DFT results

compound, space group, case, functional, result
Sr₈Hg₇CdS₁₆, P1̄, -, HSEsol, calculated VBM–CBM gap 3.0 eV
SrGdBi, I4/mmm, -, DFT-LDA, cell volume per atom 32 Å3/atom
Ta5Mo, P4/mmm, (110) surface, r²SCAN, surface energy per unit area 2.6 J/m^2
As₂TeS₆, C2/m, (401) face, r2SCAN+D4, surface energy per unit area 0.2 J/m^2
Rb₂Hf₃Te₆, C2/m, -, r2SCAN+rVV10, particle elongation (Gibbs–Wulff construction) 1; flatness of the Wulff polyhedron 1.09; surface area fraction of the dominant form on the equilibrium crystal shape 48 %; Wulff-shape surface energy Σγ_hkl A_hkl/ΣA_hkl 0.337 J/m^2; nanoparticle formation energy (size 5 nm) -0.967 eV per atom; Wadell sphericity of the Wulff polyhedron 0.87
LiNi3AlO5, Cm, -, r2SCAN+U, shear elastic modulus 116 GPa; Young's modulus E 289 GPa
Pt₃Be₂Zn, P4/mmm, -, r²SCAN, ρ 15.03 g/cm3; E_hull (compound itself excluded from the hull) 0 meV/atom; atomisation energy per atom 5.09 eV per atom; density of states at the Fermi level 0.17 per eV per atom
Rb₂AgTaS₄, Fddd, -, r2SCAN+rVV10, E_f -1.2 eV per atom